{"compound": "AgCr2Se4", "space_group": "I41/amd", "method": "DFT-PBEsol", "density of states within about 0.4 eV of the Fermi level [states/eV per atom]": 0.397, "spin polarisation near the Fermi level [%]": 63.17, "largest spin moment on one atom [μB]": 2.799}
{"compound": "2H-NbTe2", "system": "neutral Nb vacancy defect (VNb), calculated in a cell of 24 atoms", "method": "vdW-DF-cx", "density of states within about 0.4 eV of the Fermi level [states/eV per atom]": 0.661}
{"compound": "Sc4AsTe4", "space_group": "C2/m", "system": "neutral Te vacancy defect (VTe) (5-fold site), calculated in a cell of 27 atoms", "method": "DFT-PBEsol", "density of states within about 0.4 eV of the Fermi level [states/eV per atom]": 0.450}
{"compound": "Hf3PtCu2Zn3", "space_group": "P-62m", "method": "SG4", "density of states within about 0.4 eV of the Fermi level [states/eV per atom]": 0.715}